| Crystal | System | Method | Remark | Result |
|---|---|---|---|---|
| methylated amorphous SiO2 (a model of SiOCH), with 2.8 Si-CH3 and 1.4 OH per nm² | reaction [CH3O3S]* + Ru(EtCp)2 → EtCp* + [CH3O3S]Ru(EtCp) (Ru(EtCp)2 = bis(ethylcyclopentadienyl)ruthenium) at a full inhibitor layer of methanesulfonic acid (bound by MeSO3H + OH* → CH3SO3* + H2O; 0.7 per nm²), 1.45 nm² cell | rev-vdW-DF2//r²SCAN+rVV10 | not checked against measurements; a higher saddle may lie on the way; from a constrained structure, not a true saddle; one patch of a glass that a learned potential made; the slab may have a lower form | saddle-point energy relative to the isolated reactants 3.37 eV; activation barrier from the adsorbed state 3.96 eV |
| bare (110) face of tungsten | reaction Hf(OtBu)4 → Hf(OtBu)3* + OtBu* (Hf(OtBu)4 = tetrakis(tert-butoxo)hafnium) at a full inhibitor layer of butanethiol (bound by BuSH → C4H9* + S* + ½ H2; 2.7 per nm²), A = 1.48 nm² per cell | rev-vdW-DF2//r²SCAN+rVV10 | not checked against measurements; the inhibitors move aside, over an unknown barrier | saddle-point energy relative to the isolated reactants 2.69 eV; activation barrier from the adsorbed state 3.49 eV; transition-state destabilization by the inhibitor (positive if raised), inhibited minus uninhibited surface at their respective best sites 4.92 eV; adsorbed-product state energy with respect to the isolated reactants 1.53 eV |
| amorphous Si3N4 film surface with NH2 and NH site densities of 4.3 and 4.3 nm⁻², respectively | reaction N-H* + MoCl5 → N-MoCl4* + HCl at a full inhibitor layer of octylphosphonic acid (bound by OctPO3H2 + NH2* → PC8H18O3* + NH3; 4.3 per nm²), A = 1.16 nm² per cell | rev-vdW-DF2//r²SCAN+rVV10 | not checked against measurements; from a constrained structure, not a true saddle; its edge-sharing tetrahedra may be unusually reactive; one patch of a glass that a learned potential made; other bonds change too; the slab has a lower form | saddle-point energy relative to the isolated reactants 4.54 eV; activation barrier from the adsorbed state 5.00 eV; transition-state destabilization by the inhibitor (positive if raised), inhibited minus uninhibited surface at their respective best sites 5.38 eV |
| bare (0001) face of ruthenium | reaction [C4H7O2]* + HfCp(NMe2)3 → NMe2* + [C4H7O2]Hf(C5H5)(NMe2)2* (HfCp(NMe2)3 = (cyclopentadienyl)tris(dimethylamido)hafnium) at a full inhibitor layer of butanoic acid (bound by nPrCOOH → C4H7O2* + ½ H2; 6.3 per nm²), less one molecule per cell,, A = 1.57 nm² per cell | optB88-vdW//r²SCAN+rVV10 | not checked against measurements; a structure isn't fully relaxed; a surface atom is drawn up, over an unknown barrier; from a constrained structure, not a true saddle; its electronic state is in doubt | saddle-point energy relative to the isolated reactants 5.82 eV; activation barrier from the adsorbed state 6.66 eV |
| non-crystalline Al2O3 with 7.2 surface OH groups per square nanometer | reaction [C6H5O]* + MoO2Cl2 → Cl* + [C6H5O]MoO2Cl at a full inhibitor layer of phenol (bound by phenol + OH* → C6H5O* + H2O; 3.6 per nm²), less one molecule per cell,, A = 1.11 nm² per cell | r²SCAN+rVV10 | not checked against measurements; one patch of a glass that a learned potential made; the slab has a lower form; the top may be a constrained point on the way into the layer | saddle-point energy relative to the isolated reactants -0.04 eV |